DFT results

optB88-vdW//rev-vdW-DF2 run on cyclo[CH2CH2CH2CH2CH] on Al/Cu-terminated (101)-oriented theta-CuAl2 (remark: the same calculation in rev-vdW-DF2 missed its lab check) finished: energy of formation from CH4(g) and H2(g) = 3.47 eV
r²SCAN+rVV10 run on α-cristobalite SiO2(101) with 4.9 single silanols per nm², band of the antisymmetric Si-O stretch of O bonded to two Si (one mode per cell) at the reacting site before the step O-SiH3* + H2O → O-SiH2(OH)* + H2 (earlier: SiH3(NiPr2) binds at O-H and loses NiPr2 as HNiPr2), 1.6 nm² cell (remark: such values missed their lab check in r2SCAN+rVV10) finished: harmonic vibrational wavenumber ν̃ = 1162 cm^-1, harmonic frequency of the deuterated isotopologue (D replacing H) = 1154 cm^-1
HISS run on N dopant at the O site of amorphous Ga-Zn-O with cation ratio Ga:Zn = 1:2, relative to half a molecule each of N2 and O2, electron chemical potential at the CBM, O site with original nearest neighbours Ga at 1.86, 1.88 Å and Zn at 1.96 Å (remark: a learned potential made the glass; not checked against measurements, and a related check on crystals missed; one site in one model) finished: defect formation energy E^f[X^q] for q = +1 = 6.68 eV, defect formation energy E^f[X^q] for q = -1 = 3.05 eV
HSE06 run on P42/nmc-phase HfO2 whose cation sites are 18.8% Pr and whose O sites are 4.69% vacant, the vacancies compensating the dopant, zero stress, one Hf26Pr6O61 special quasirandom structure (SQS) (remark: not checked against measurements; the tetragonal cell is distorted, and is tetragonal only on average; nearer to cubic than to tetragonal) finished: ε∞ (mean) = 4.33
r²SCAN+rVV10 run on porous organosilicate glass (SiCOH) with a CH3:Si ratio of 2:3 (Si27C18O45H54 model), reaction Si-O + CH3OH → Si-OCH3 + H-O of one molecule with one Si-O bond, reaction at the bond whose TS lies lowest of those examined (remark: barely checked against measurements; the glass is a bond-switching model; probably about 0.2 eV too low, to judge by coupled cluster on molecules) finished: energy barrier relative to the most stable pre-reaction complex at the bond = 1.10 eV
r²SCAN ΔSCF on r²SCAN+rVV10 geometries run on HfO2(-111) (monoclinic, hydroxylated, 2.3 terminal OH nm⁻² + 2.3 bridging OH nm⁻²), O atom (in C2CoNO3; bonded to N) of the adsorbed product of the step Co(CO)3(NO) → Co(CO)2(NO)* + CO, surface coverage 0.76 nm⁻² (remark: its lab check passed, but had no case like this; the product may have lower forms) finished: O 1s XPS shift due to initial-state effects, measured from the substrate's own peak = 3.10 eV
LAK on r²SCAN geometries run on amorphous In-Ga-Zn-O (In:Ga:Zn = 5:1:6), O atom (bonded to 2 In and 1 Ga; 1.60 Å from the defect) at interstitial H (charge +1; as a hydroxyl; nearest metals Zn at 2.4 Å, Zn at 2.4 Å, In at 2.6 Å, Ga at 2.7 Å and In at 2.9 Å) (remark: such values missed their lab check; a learned potential made the glass) finished: C_Q(¹⁷O) = 2.74 MHz
optB88-vdW//rev-vdW-DF2 run on (CH3)3CNH2(ads) → CH3C(CH2)(CH3)NH2(ads) + H(ads) on Mo(110) at an I precoverage of 5.3 nm⁻², A = 1.12 nm² (remark: the same calculation in rev-vdW-DF2 missed its lab check on clean surfaces' barriers; any barrier to entering the layer is left out) finished: transition-state energy relative to the gas-phase reactant = 0.27 eV
HSE06 ΔSCF on r²SCAN geometries run on alpha-Al2O3 (R-3c), interstitial Ir, charge +1, atom: Al with 4 O at 1.76 to 1.97 Å and 1 Ir at 2.20 Å, 2.2 Å from the defect (remark: such values missed their lab check, which had only other elements) finished: Al 2p core-level shift relative to the perfect crystal = -0.43 eV
DD-r²SCAN run on C (Fd-3m), Pd on C's site, net spin 1 μB at charge +1 and 2 μB at charge 0 (remark: the spin is unsure) finished: configuration-coordinate difference ΔQ between the q = +1 and q = 0 equilibrium geometries = 1.41 amu^½ Å, max. atomic displacement, +1/0 = 0.11 Å
HSE06 run on A-lanthanum(III) oxide, Ge_{La}-N_{O}, charge +1, spin 1/2, on the O site with 4 La at a mean 2.39 Å, about C1 symmetry, nucleus: La with 7 O at 2.34 to 2.88 Å and 1 N at 3.04 Å, 3.04 Å from the atom with the most spin (remark: this charge is never the stable one; the isotropic part lacks core polarization) finished: A_iso(¹³⁹La) = -12.0 MHz, ¹³⁹La dipolar hyperfine term A_dip (A∥ = A_iso + 2A_dip) = -0.32 MHz
optB88-vdW//rev-vdW-DF2 run on Ir(cod)Cp adsorbed on Ir(100), cod: 1,5-cyclooctadiene (remark: the same calculation in rev-vdW-DF2 missed its lab check) finished: formation energy (against Ir(cod)Cp(g)) = -1.71 eV, energy of formation from Ir(s), CH4(g) and H2(g) = 12.61 eV
ωB97M-V/SMD//B3LYP-D4 run on cleavage of the W–O bond by aqueous F⁻ in the WO2(OH)-OWO2OH cluster model of WO3, 6 additional explicit H₂O, etchant at 1 mol L⁻¹, path starting with binding of the new group at the metal center (remark: this method missed its lab check; includes the metal's uptake of water; the metal may hold too few waters; forms with a further bridge, which can be much lower, were left out) finished: Gibbs energy change ΔG for forming the prereaction complex from the separated reactants at 25 °C = -78.0 kJ mol⁻¹, Gibbs energy of activation Δ‡G for TS1 measured from the isolated reactants (formation of the W-F bond, 25 °C) = -55.3 kJ mol⁻¹, relative Gibbs energy ΔG of the intermediate (bond uncleaved, incoming non-water group bound to the metal, 25 °C, separated reactants as zero) = -103.5 kJ mol⁻¹, Gibbs energy at 25 °C of the second transition state, where the tungsten–oxygen bond breaks, referenced to infinitely separated reactants = -57.5 kJ mol⁻¹, ΔG(separated reactants → product complex) at 25 °C = -74.2 kJ mol⁻¹
r²SCAN run on cubic calcium fluoride, H_{i}-H_{i}, trigonal D3d center with net charge 0 finished: d(H–H) at the defect = 0.729 Å, total spin moment m_spin = 0 Bohr magnetons
r²SCAN run on tantalum disilicide (P6222), one B atom captured by the Ta monovacancy, 4 Si around B, vacancy creation plus B insertion, α-boron and elemental Ta reservoirs (remark: not checked against measurements) finished: dissolution energy neglecting zero-point vibrations = 4.27 eV
HSE06+rVV10 on r²SCAN+rVV10 geometries run on one Re atom on free-standing monolayer InSe with one Se vacancy in the upper face (remark: the same calculation in r2SCAN+rVV10 missed its lab check) finished: −ΔE_ads at the most stable site, relative to the free atom = 5.58 eV, ETS (through-sheet penetration, free atom = 0) = -1.74 eV, lowest-energy-site energy with respect to an adatom on the pristine monolayer = -5.08 eV, energy at the through-sheet saddle point with respect to an adatom on the defect-free sheet = -1.24 eV